Calculated properties

1. orthorhombic NbW2 [Cmcm, No. 63], +1.2% equibiaxial strain in (100): r2SCAN meta-GGA a-axis lattice constant 3.174 angstrom, cell length b 13.81 angstrom, cell length c 4.589 angstrom, mass per unit volume 15.21 g/cc, average nearest-neighbor distance ⟨dNN⟩ 2.749 angstrom, distance from niobium to the closest atom in its first coordination shell 2.790 angstrom
2. cubic SnGaNi [F-43m, No. 216]: r2SCAN+rVV10 formation enthalpy -0.26 eV atom⁻¹
3. In2Al3P5 [I-4m2]: TM volume 22.1 Å³/atom
4. ZrTaNb2 [Fm-3m]: HSE06 hybrid DFT calculated VBM–CBM gap 0.00 eV
5. monoclinic BiCaS2Cl [C2/m, No. 12]: DFT (PBEsol) formation enthalpy -1.36 eV atom⁻¹
6. rhombohedral BAlPSb [R3m, No. 160]: r2SCAN meta-GGA lowest Γ-point phonon frequency excluding acoustic modes (imaginary reported as negative) 104.5 1/cm, mean κ_lat (T = 300 K) 83.23 W m-1 K-1, κL (⊥ c, 300 K) 94.18 W m-1 K-1, lattice contribution to the c-axis thermal conductivity at 300 K 61.34 W m-1 K-1, Tr(κL)/3 at 300 K with zero isotopic mass variance 86.95 W m-1 K-1
7. orthorhombic PtMo2B2 [Immm, No. 71]: MACE-MPA-0 (machine-learned potential) volume 11.4 Å³/atom
8. trigonal Al2GaP2As [P3m1, No. 156], at 2 GPa: GFN1-xTB (tight binding) volume 21.3 Å³/atom
9. trigonal Cu2LaMgP2 [P-3m1, No. 164]: vdW-DF-C09 D(E) averaged from about 0.2 eV below to about 0.2 eV above EF 0.268 states/eV per atom
10. tetragonal AgCs2Cl7 [I4/mmm, No. 139], +1.6% uniaxial deformation along [001]: DD-RSH-CAM calculated VBM–CBM gap 2.55 eV
11. tetragonal NiWZr2 [P4/mmm, No. 123]: DFT (PBEsol) θD from the mean sound velocity 286.2 K
12. rhombohedral SnPb2Br6 [R-3m, No. 166]: mTASK calculated VBM–CBM gap 3.54 eV
13. CdHg2MgTe4 [I-4]: SCAN (remark: doubtful: it includes the strain energy of another functional's geometry) formation enthalpy -0.44 eV atom⁻¹
14. MoPt3 [P63/mmc]: DFT (PBEsol) formation enthalpy -0.26 eV atom⁻¹
15. orthorhombic In3PAsBi [Imm2, No. 44], with the lattice vectors of In3PAsSb: r2SCAN50 calculated VBM–CBM gap 1.84 eV
16. ScAlN2 [P-4m2], at 8 GPa: r2SCAN meta-GGA a-axis lattice constant 3.213 angstrom, cell length c 4.602 angstrom, mass per unit volume 3.493 g/cc, average nearest-neighbor distance ⟨dNN⟩ 1.941 angstrom, distance from scandium to the closest atom in its first coordination shell 2.056 angstrom, largest Sc–ligand distance in the first coordination shell 2.056 angstrom
17. tetragonal Bi2GaAu3 [I4/mmm, No. 139]: DFT (PBEsol) D(E) averaged from about 0.2 eV below to about 0.2 eV above EF 0.423 states/eV per atom, elastic modulus C11 92.00 GPa, elastic modulus C12 87.02 GPa, elastic modulus C13 49.34 GPa, elastic modulus C33 178.3 GPa, elastic modulus C44 -9.23 GPa
18. orthorhombic Ti2ZrC [Cmmm, No. 65]: r2SCAN+rVV10+SOC volume 15.8 Å³/atom
19. tetragonal GaZnLa2 [P4/mmm, No. 123]: PET-OMat-S (machine-learned potential) G_VRH 24.01 GPa, Hill Young's modulus EH 61.43 GPa, elastic modulus C11 66.97 GPa, elastic modulus C12 34.63 GPa, elastic modulus C13 37.39 GPa, elastic modulus C33 64.82 GPa
20. tetragonal silver gallium ditelluride (AgGaTe2) [I-42d, No. 122], -1.5% uniaxial deformation along [110]: HSE06 hybrid DFT (remark: without LO-TO splitting) highest phonon wavenumber at q = 0 (without LO–TO splitting) 205 1/cm
21. rhombohedral AlInNSb [R3m, No. 160]: HISS D(E) averaged from about 0.2 eV below to about 0.2 eV above EF 0.326 states/eV per atom
22. elpasolite AlKCs2F6: DFT (PBEsol) Poisson's ratio νH in the Hill approximation 0.286, longitudinal acoustic velocity (polycrystalline average) 3.983 km s⁻¹, vt (polycrystal) 2.180 km s⁻¹, θD from the mean sound velocity 280.1 K
23. trigonal Zn3CdBe4Se8 [P3m1, No. 156]: HSE06 hybrid DFT calculated VBM–CBM gap 2.57 eV
24. hexagonal vanadium disilicide, +1.5% shear, axes [11-20] and [1-100]: r2SCAN meta-GGA (remark: without LO-TO splitting) highest phonon wavenumber at q = 0 (without LO–TO splitting) 429 1/cm